HSE06@PBE run on InGaAl₂O₆ in R3, #146, pressure: 6 GPa finished: theoretical band gap = 4.9 eV